- gas-phase dissociative ionization e⁻ + GeMe2Cl → GeMe2 + Cl⁺ + 2 e⁻: ωB97M-V//ωB97X-D3(BJ) (remark: not checked against measurements; a structure keeps a stray imaginary mode) 0 K thermochemical threshold energy 16.09 eV
- amorphous In-Ga-Zn-O (In:Ga:Zn = 1:3:6), In atom (bonded to 6 O; 3.93 Å from the defect) at an O vacancy (charge +2; the missing O was bonded to 1 Ga and 3 Zn; nearest metals Zn at 2.1 Å, Ga at 2.3 Å, Zn at 2.5 Å, Zn at 2.6 Å and Zn at 3.1 Å): HSE06 on r2SCAN geometries (remark: such values missed their lab check, which had only other elements; a learned potential made the glass; includes a lasting rearrangement of the glass) nuclear quadrupole interaction constant C_Q(¹¹⁵In) 146 MHz
- amorphous In-Ga-Zn-O (In:Ga:Zn = 10:1:1), O atom (bonded to 4 In at 2.10 to 2.20 Å), quenched sample no. 1, free of defects: r2SCAN (remark: such values missed their lab check; a learned potential made the glass) ¹⁷O NMR quadrupolar coupling parameter C_Q 2.52 MHz, η (EFG) 0.71
- H_i in a-In-Ga-Zn-O (In:Ga:Zn = 2:2:1): HISS (remark: a learned potential made the glass; not checked against measurements) s.d. across samples of the charge transition level (CTL) for +1/-1 (each charge at its own lowest-energy site, hydride-only data for charge -1) 0.12 eV